Formula & Symmetry & Case & Functional & Remark & on-site magnetic moment of Fe in the +5 charge state, integrated over the PAW sphere [μB] & on-site magnetic moment of Fe in the +4 charge state, integrated over the PAW sphere [μB] & on-site magnetic moment of Fe in the +3 charge state, integrated over the PAW sphere [μB] & on-site magnetic moment of Fe in the +1 charge state, integrated over the PAW sphere [μB] & on-site magnetic moment of Fe in the -1 charge state, integrated over the PAW sphere [μB] \\
\hline
HfZrO$_{4}$ & #4 & interstitial iron atom, an ordered alloy & r2SCAN & a lower state may be missing & 2.32 & 1.75 & 0.95 & 2.78 & 1.58 \\